Computed values

crystal	symmetry	case	theory	remark	result
rutile TiO2	-	(110) film strained 50% of the way to the lattice of IrO2, space group Cmm2, the ideal rutile cell's axes a ≤ b, single domain at 0 K and fixed strain	DFT-PBEsol	the same calculation in r2SCAN+rVV10 missed its lab check; the cell is polar, so this may be a frozen ferroelectric's response; undoped rutile TiO2 comes out much too soft	cross-plane relative permittivity εr from the D–E chord between ±1 MV/cm 147; induced out-of-plane polarisation at a field of 1 MV/cm 12.96 μC cm⁻²; capacitive energy density at 1 MV/cm (E ⊥ film plane) 6.48 J/cm³
gaseous FeCp(OH)	-	name: (cyclopentadienyl)(hydroxo)iron	PBE0-D3(BJ)//ωB97X-D3(BJ)	not checked against measurements	ionisation energy (vertical) 8.00 eV; vertical electron affinity 0.37 eV; adiabatic EA 0.51 eV; first VDE of the corresponding monoanion 0.66 eV
Si(111), with one H on each top Si atom	-	etch step (*Si)GeH2F + HF(g) + H2O(g) → *SiH + GeH2F2(g) + H2O(g) (HF breaking the last Ge-Si back bond, with H2O as the proton's relay), 1.15 nm² cell	transition-state theory on RPBE//r²SCAN+rVV10	r2SCAN+rVV10 missed its lab check on barriers	log₁₀[k(25 °C)/s⁻¹] for reaction from the adsorbed complex -25.2; log₁₀[k(250 °C)/s⁻¹] for reaction from the adsorbed complex -9.9
surface-bound Mo(CH3C(CH2)(CH3)N) on molybdenum (110)	-	-	RPBE//rev-vdW-DF2	the same calculation in rev-vdW-DF2 missed its lab check	formation energy referenced to solid Mo and gas-phase CH4, NH3 and H2 4.37 eV
elementary step CHC(O)CHCCHC* + * → CCHCCHCO* + CH* on Ru(0001)	-	-	RPBE//rev-vdW-DF2	-	ETS − EIS, with the adsorbed reactant as initial state 0.12 eV
ferroelectric orthorhombic hafnium(IV) oxide	-	v_Hf-F_O, most stable geometry for each charge state	hybrid DFT (HSE06)	not checked against measurements	lowest eigenvalue of the elastic dipole tensor in charge state -3, with the Fermi level at the VBM (positive for lattice expansion) 4.3 eV; intermediate principal value of the elastic dipole tensor (positive = expansive) for charge state -3, Fermi level at the VBM 13.6 eV; largest elastic dipole eigenvalue at charge -3, Fermi energy at the valence-band maximum (positive if the lattice expands) 15.3 eV
cubic copper	Fm-3m, no. 225	isolated 0.72 nm thick (100) slab, thickness: 4 atomic layers, adsorbate: O (ordered, top side only), coverage: 7.8 atoms/nm²	PBEsol on rescaled r²SCAN geometries	not checked against measurements	adsorption energy per O atom relative to ½ O2 (negative = bound, no ZPE) -2.03 eV
sublimation Zn4(C2H7N2)4(Et)4(s) → Zn4(C2H7N2)4(Et)4(g) (C2H7N2 has SMILES CN(C)[NH-])	-	4 formula units per primitive cell of the P21/c molecular crystal	r²SCAN-D4//rev-vdW-DF2	the same calculation in rev-vdW-DF2 missed its lab check on differences between like compounds	electronic energy change on sublimation (no vibrational terms) 149.6 kJ/mol; ΔH_sub(298 K) estimated as ΔE_static − 2RT 144.7 kJ/mol; D4 term of the sublimation energy excluding zero-point and thermal effects 94.8 kJ/mol